[PBE] As1 C1 V3 in Cmcm: mass per unit volume = 6.55 g/cc, formation energy ΔE_cp relative to the most competing phases = 1 meV/atom, atomization energy per atom = 5.92 eV/atom, total DOS at the Fermi energy = 0.78 per eV per atom
[r2SCAN] Pd8 Zn1 in I4/mmm: mass per unit volume = 11.49 g/cc, formation energy ΔE_cp relative to the most competing phases = -6 meV/atom, atomization energy per atom = 3.97 eV/atom, total DOS at the Fermi energy = 1.39 per eV per atom
[r2SCAN+rVV10] Ag1 I1 K2 in R-3m: mass per unit volume = 3.12 g/cc, formation energy ΔE_cp relative to the most competing phases = 159 meV/atom, atomization energy per atom = 2.30 eV/atom
[r2SCAN+U] Br8 Mn5 in C2/m: mass per unit volume = 4.04 g/cc, formation energy ΔE_cp relative to the most competing phases = 103 meV/atom
[r2SCAN+U] ferrous oxide (FeO) in Pnma: mass per unit volume = 5.08 g/cc [experiment: FeO (Fm-3m): density = 6 g/cm³ (300 K)]
[r2SCAN] cubic perovskite monostrontium ruthenate: mass per unit volume = 6.43 g/cc, formation energy ΔE_cp relative to the most competing phases = 26 meV/atom, atomization energy per atom = 5.35 eV/atom, total DOS at the Fermi energy = 0.23 per eV per atom [experiment: SrRuO3 (orthorhombic, Pnma): density = 6.484 g/cm³]
[r2SCAN] F12 Li2 Ni3 in R-3: mass per unit volume = 4.13 g/cc, formation energy ΔE_cp relative to the most competing phases = 28 meV/atom, atomization energy per atom = 3.81 eV/atom
[r2SCAN] Fe3PdN in Pm-3m: mass per unit volume = 8.41 g/cc, formation energy ΔE_cp relative to the most competing phases = -34 meV/atom, atomization energy per atom = 4.73 eV/atom, total DOS at the Fermi energy = 0.66 per eV per atom
[r2SCAN+D4] Hg5Al2I2Br6 in P-1: mass per unit volume = 5.90 g/cc, formation energy ΔE_cp relative to the most competing phases = -1 meV/atom
[r2SCAN] Eu1 O3 Se1 in P2_1/m: mass per unit volume = 6.23 g/cc, atomization energy per atom = 4.64 eV/atom, total DOS at the Fermi energy = 0.13 per eV per atom
[r2SCAN] F2 K1 Li1 in Pna2_1: mass per unit volume = 2.50 g/cc, formation energy ΔE_cp relative to the most competing phases = 54 meV/atom, atomization energy per atom = 4.04 eV/atom
[r2SCAN] KAsO3 in Pbcm: mass per unit volume = 3.56 g/cc, formation energy ΔE_cp relative to the most competing phases = 8 meV/atom, atomization energy per atom = 4.11 eV/atom
[r2SCAN] Ni2 S4 V1 in C2/m: mass per unit volume = 4.57 g/cc, formation energy ΔE_cp relative to the most competing phases = 48 meV/atom, atomization energy per atom = 4.39 eV/atom, total DOS at the Fermi energy = 0.34 per eV per atom
[r2SCAN] Ba1 Cu2 Sb2 in I4/mmm: mass per unit volume = 7.10 g/cc, formation energy ΔE_cp relative to the most competing phases = 6 meV/atom, atomization energy per atom = 3.52 eV/atom, total DOS at the Fermi energy = 0.23 per eV per atom
[r2SCAN+rVV10] CrVO3 in R-3: mass per unit volume = 5.15 g/cc, formation energy ΔE_cp relative to the most competing phases = 1 meV/atom, atomization energy per atom = 6.04 eV/atom
[r2SCAN+rVV10] Cu1 Pd1 Se4 Ti2 in C2/m: mass per unit volume = 6.77 g/cc, formation energy ΔE_cp relative to the most competing phases = 139 meV/atom, atomization energy per atom = 4.52 eV/atom, total DOS at the Fermi energy = 0.44 per eV per atom